Computed values

[ωB97X-D3(BJ)] gas-phase oxygen atom transfer (OAT) reaction of Mo(CH2CHCHCH2)2 with N2O forming MoO(CH2CHCHCH2)2 and N2: entropy of the singlet transition state relative to the separated reactants at 298 K and 1 bar = -183.7 J/(mol K), ΔE_ZPE (singlet TS minus separated reactants) = 9.1 kJ mol⁻¹
[ωB97X-D3(BJ)] gas-phase protolysis Ru(dmpd)2 + N2H4 → Ru(NH2NH)(dmpd) + Hdmpd, Hdmpd: 2,4-dimethyl-1,3-pentadiene, dmpd: 2,4-dimethylpentadienyl: entropy of the singlet transition state relative to the separated reactants at 298 K and 1 bar = -171.9 J/(mol K), ΔE_ZPE (singlet TS minus separated reactants) = -6.9 kJ mol⁻¹
[ωB97X-D3(BJ)] gas-phase reaction of Ga(C2H5)3 with CH3C(O)OH to form Ga(CH3C(O)O)(C2H5)2 by proton transfer and C2H6 elimination: entropy of the singlet transition state relative to the separated reactants at 298 K and 1 bar = -190.3 J/(mol K), ΔE_ZPE (singlet TS minus separated reactants) = -3.0 kJ mol⁻¹
[PBE0-D3(BJ)] gas-phase reaction Ru(Me-amd)3 + H2O → Ru(OH)(Me-amd)2 + HMe-amd, Me-amd: N,N'-dimethylacetamidinato (remark: not checked against measurements; the saddle lies below the separated products; the barrier from the reactants' complex may be much higher): activation entropy at 298 K and 1 bar for a single step, relative to separated reactants = -147 J/(mol K)
[ωB97X-D3(BJ)] gas-phase reaction of NbBr5 with (CH3)3CNH2 to form Nb((CH3)3CNH)Br4 by proton transfer and HBr elimination: entropy of the singlet transition state relative to the separated reactants at 298 K and 1 bar = -182.0 J/(mol K), ΔE_ZPE (singlet TS minus separated reactants) = -11.3 kJ mol⁻¹
[ωB97X-D3(BJ)] gas-phase ligand exchange Ni(tmeda)Cl2 + SiH2I2 → Ni(tmeda)ClI + SiH2ClI, tmeda: tetramethylethylenediamine: entropy of activation at 298 K and 1 bar relative to the separated reactants on the triplet path = -203.6 J/(mol K), zero-point component of ΔH‡ for the S = 1 pathway vs. separated reactants = 4.6 kJ mol⁻¹
[ωB97X-D3(BJ)] TiBr3Cl + HCl → TiBr2Cl2 + HBr (gas-phase protonolysis): entropy of the singlet transition state relative to the separated reactants at 298 K and 1 bar = -130.7 J/(mol K), ΔE_ZPE (singlet TS minus separated reactants) = -3.9 kJ mol⁻¹
[ωB97X-D3(BJ)] vapor-phase conversion of Ta(CH3)3Cl2 to Ta(N(CH3)2)(CH3)2Cl2 by ligand exchange with SiH3N(CH3)2 (byproduct SiH3CH3): entropy of the singlet transition state relative to the separated reactants at 298 K and 1 bar = -240.9 J/(mol K), ΔE_ZPE (singlet TS minus separated reactants) = 20.6 kJ mol⁻¹